| crystal | symmetry | method | electron occupation of the 4d subshell per silver atom | normalized first moment of the occupied Ag 4d projected density of states about EF [eV] | electron occupation of the 3d subshell per zinc atom | normalized first moment of the occupied Zn 3d projected density of states about EF [eV] |
|---|---|---|---|---|---|---|
| Zn₅Ag₂ | #12 | DFT-r2SCAN | 9.8 | -5.75 | 10 | -8.01 |